Computed values

rev-vdW-DF2 predicts that the band of the C-O stretch of CO bonded to Ru (the higher in wavenumber of 2 such; one mode per cell) at the reacting site after the step Ru(chd)(CO)3 → Ru(chd)(CO)2* + CO (chd = 1,3-cyclohexadiene) on α-cristobalite SiO2(101) with 4.9 single silanols per nm² (1.6 nm² cell) (remark: such values missed their lab check in r2SCAN+rVV10; the product may have lower forms) has a harmonic wavenumber of 1942 cm⁻¹.